DFT results

SiC (space group P-6m2) / DFT-PBEsol (remark: doubtful: it includes the strain energy of another functional's geometry) / total-energy difference E − E_R3m 1234 meV/atom